formula	space group	method	result
manganese cobalt silicide (Mn3CoSi4)	R3, No. 146	r2SCAN	elastic stiffness constant C11 328 GPa; elastic stiffness constant C12 102 GPa; elastic stiffness constant C13 128 GPa; elastic stiffness constant C33 316 GPa; elastic stiffness constant C44 108 GPa; elastic stiffness constant C14 8.4 GPa
calcium gold silicide (Ca2Au3Si)	Cm, No. 8	r2SCAN	elastic stiffness constant C11 119 GPa; elastic stiffness constant C12 53.0 GPa; elastic stiffness constant C13 56.9 GPa; elastic stiffness constant C22 163 GPa; elastic stiffness constant C23 56.5 GPa; elastic stiffness constant C33 104 GPa
Cr-Rh-In compound CrRh6In5	Cmmm, No. 65	r2SCAN	elastic stiffness constant C44 95.1 GPa; elastic stiffness constant C55 97.0 GPa; elastic stiffness constant C66 41.8 GPa
sinoite (disilicon dinitride oxide)	-	r2SCAN	elastic stiffness constant C44 144 GPa; elastic stiffness constant C55 63.9 GPa; elastic stiffness constant C66 79.4 GPa
calcium rhodium gallium silicide (CaRh3GaSi)	P-6m2, No. 187	r2SCAN	elastic stiffness constant C11 223 GPa; elastic stiffness constant C12 80.3 GPa; elastic stiffness constant C13 125 GPa; elastic stiffness constant C33 283 GPa; elastic stiffness constant C44 83.9 GPa
sodium manganese sulfide (NaMn5S8)	P1, No. 1	r2SCAN	elastic stiffness constant C24 5.8 GPa; elastic stiffness constant C25 0.8 GPa; elastic stiffness constant C26 4.3 GPa; elastic stiffness constant C34 3.9 GPa; elastic stiffness constant C35 -8.1 GPa; elastic stiffness constant C36 1.6 GPa
NiCr2V3(PO4)6	P1, No. 1	r2SCAN+U	elastic stiffness constant C44 57.0 GPa; elastic stiffness constant C55 59.2 GPa; elastic stiffness constant C66 64.3 GPa; elastic stiffness constant C14 1.6 GPa; elastic stiffness constant C15 -5.0 GPa; elastic stiffness constant C16 -9.1 GPa
Ti-Nb-Cr-Mn compound TiNbCrMn	F-43m, No. 216	r2SCAN	elastic stiffness constant C11 283 GPa; elastic stiffness constant C12 93.0 GPa; elastic stiffness constant C44 54.8 GPa
ScAu6In	C2/m	r2SCAN	elastic stiffness constant C46 -5.0 GPa
samarium disilicate	P21/c, No. 14	r2SCAN	elastic stiffness constant C46 16.4 GPa
Ca-Rh-Zn compound Ca5Rh2Zn5	C2/m, No. 12	r2SCAN	elastic stiffness constant C44 22.9 GPa; elastic stiffness constant C55 17.4 GPa; elastic stiffness constant C66 26.2 GPa; elastic stiffness constant C15 -4.5 GPa; elastic stiffness constant C25 5.9 GPa; elastic stiffness constant C35 -6.1 GPa
C11H9NO4	P21, No. 4	r2SCAN+rVV10	elastic stiffness constant C44 8.1 GPa; elastic stiffness constant C55 6.4 GPa; elastic stiffness constant C66 15.9 GPa; elastic stiffness constant C15 0.5 GPa; elastic stiffness constant C25 -1.0 GPa; elastic stiffness constant C35 4.1 GPa
C14H14Mn2N2O16P2	P-1, No. 2	r2SCAN+rVV10	elastic stiffness constant C45 15.6 GPa; elastic stiffness constant C46 -9.0 GPa; elastic stiffness constant C56 -12.5 GPa
Ti-Nb-Mo-Co compound TiNbMoCo	F-43m, No. 216	r2SCAN	elastic stiffness constant C11 335 GPa; elastic stiffness constant C12 112 GPa; elastic stiffness constant C44 76.8 GPa
Mn2TiS6	C2/m	r2SCAN+rVV10	elastic stiffness constant C11 42.2 GPa; elastic stiffness constant C12 18.4 GPa; elastic stiffness constant C13 42.3 GPa; elastic stiffness constant C22 148 GPa; elastic stiffness constant C23 18.2 GPa; elastic stiffness constant C33 65.9 GPa
silver vanadium oxide (AgV2O6)	P-1, No. 2	r2SCAN	elastic stiffness constant C44 59.2 GPa; elastic stiffness constant C55 30.2 GPa; elastic stiffness constant C66 54.4 GPa; elastic stiffness constant C14 17.0 GPa; elastic stiffness constant C15 -8.2 GPa; elastic stiffness constant C16 5.2 GPa
lanthanum nickel aluminum silicide (La3NiAl3Si2)	P-62m, No. 189	r2SCAN	elastic stiffness constant C11 93.9 GPa; elastic stiffness constant C12 58.3 GPa; elastic stiffness constant C13 61.7 GPa; elastic stiffness constant C33 148 GPa; elastic stiffness constant C44 75.9 GPa
VRuRhIr	Pmmm	r2SCAN	elastic stiffness constant C44 236 GPa; elastic stiffness constant C55 240 GPa; elastic stiffness constant C66 252 GPa
Zr5MnSb3	P-62m	r2SCAN	elastic stiffness constant C11 203 GPa; elastic stiffness constant C12 86.3 GPa; elastic stiffness constant C13 54.4 GPa; elastic stiffness constant C33 237 GPa; elastic stiffness constant C44 50.1 GPa
Ca-Pt compound Ca2Pt3	Cmce, No. 64	r2SCAN	elastic stiffness constant C44 36.2 GPa; elastic stiffness constant C55 63.4 GPa; elastic stiffness constant C66 27.8 GPa
yttrium manganese indium selenide (YMnInSe3)	Cmcm, No. 63	r2SCAN+rVV10	elastic stiffness constant C11 68.5 GPa; elastic stiffness constant C12 20.0 GPa; elastic stiffness constant C13 17.4 GPa; elastic stiffness constant C22 35.5 GPa; elastic stiffness constant C23 16.5 GPa; elastic stiffness constant C33 82.8 GPa
Al9Si2O16(BO3)	Cm, No. 8	r2SCAN	elastic stiffness constant C46 5.7 GPa
VSb2Se4	C2/m, No. 12	r2SCAN+rVV10	elastic stiffness constant C44 1.8 GPa; elastic stiffness constant C55 13.3 GPa; elastic stiffness constant C66 36.0 GPa; elastic stiffness constant C15 -3.4 GPa; elastic stiffness constant C25 0.8 GPa; elastic stiffness constant C35 -1.5 GPa
platinum antimonide (Pt5Sb)	Cmmm, No. 65	r2SCAN	elastic stiffness constant C44 24.3 GPa; elastic stiffness constant C55 50.6 GPa; elastic stiffness constant C66 73.3 GPa
Mg-Pd-Zn compound Mg8PdZn2	C2/m, No. 12	r2SCAN	elastic stiffness constant C44 42.1 GPa; elastic stiffness constant C55 19.8 GPa; elastic stiffness constant C66 29.3 GPa; elastic stiffness constant C15 -9.4 GPa; elastic stiffness constant C25 -0.9 GPa; elastic stiffness constant C35 8.5 GPa
monoclinic copper germanium sulfide	Cc, No. 9	r2SCAN	elastic stiffness constant C46 -12.2 GPa
YPd8Al4	I4/mmm	r2SCAN	elastic stiffness constant C11 254 GPa; elastic stiffness constant C12 127 GPa; elastic stiffness constant C13 91.4 GPa; elastic stiffness constant C33 232 GPa; elastic stiffness constant C44 38.2 GPa; elastic stiffness constant C66 61.6 GPa
iron(II) oxide	C2/c, No. 15	r2SCAN+U	elastic stiffness constant C11 247 GPa; elastic stiffness constant C12 118 GPa; elastic stiffness constant C13 127 GPa; elastic stiffness constant C22 305 GPa; elastic stiffness constant C23 111 GPa; elastic stiffness constant C33 227 GPa
Sc3RuPt2	P4/mmm	r2SCAN	elastic stiffness constant C11 242 GPa; elastic stiffness constant C12 126 GPa; elastic stiffness constant C13 101 GPa; elastic stiffness constant C33 256 GPa; elastic stiffness constant C44 60.1 GPa; elastic stiffness constant C66 68.2 GPa
Sc-Ni-Pd compound Sc4NiPd3	P4/mmm, No. 123	r2SCAN	elastic stiffness constant C11 171 GPa; elastic stiffness constant C12 90.7 GPa; elastic stiffness constant C13 96.3 GPa; elastic stiffness constant C33 171 GPa; elastic stiffness constant C44 44.8 GPa; elastic stiffness constant C66 45.2 GPa
zirconium bismuth telluride (Zr6Bi2Te)	Amm2, No. 38	r2SCAN	elastic stiffness constant C11 157 GPa; elastic stiffness constant C12 72.3 GPa; elastic stiffness constant C13 85.3 GPa; elastic stiffness constant C22 163 GPa; elastic stiffness constant C23 103 GPa; elastic stiffness constant C33 136 GPa
lanthanum scandium tungsten carbide (LaScW2C3)	Cm, No. 8	r2SCAN	elastic stiffness constant C44 82.8 GPa; elastic stiffness constant C55 104 GPa; elastic stiffness constant C66 96.1 GPa; elastic stiffness constant C15 12.2 GPa; elastic stiffness constant C25 16.2 GPa; elastic stiffness constant C35 58.6 GPa